First-principles data

MgO(111) (hydroxylated, bridging OH: 13.1 nm⁻²), surface Mg atom (bonded to 5 O; 1.1 Å below the adsorbate-free surface's top heavy atom) beside intact adsorbed SiH2Cl2, at a coverage of 1.09/nm²; HSE06 ΔSCF on r2SCAN+rVV10 geometries (remark: its lab check passed, but had no case like this; at best metastable, as a reacted form is lower; a bond of the surface opens); core-level Mg 2p3/2 binding-energy shift (relative to the substrate's own line): 0.39 eV